Simulation summary

formula; symmetry; theory; result
BaCu6P2; P4/mmm; r²SCAN+rVV10; "highest plasma frequency of any direction 4.84 eV; difference between the highest and the lowest plasma frequency 1.13 eV"
TiAuCd3; P4/nmm; r²SCAN+rVV10; "highest plasma frequency of any direction 6.24 eV; difference between the highest and the lowest plasma frequency 2.71 eV"
Y3Ru2Ge3; Cmcm; r²SCAN+rVV10; "highest plasma frequency of any direction 2.78 eV; difference between the highest and the lowest plasma frequency 1.02 eV"
Y4C4I3Br; Cm; r²SCAN+rVV10; "highest plasma frequency of any direction 4.49 eV; mean plasma frequency within the layers 3.83 eV"